Calculated properties

* rock-salt TiN [Fm-3m], neutral N vacancy, 32-atom cell, Ti-rich: PBEsol energy of formation -1.0 eV
* LaSO(110) [Cmce, orthorhombic], film thickness 8.0 Å: r²SCAN VBM depth below vacuum 3.9 eV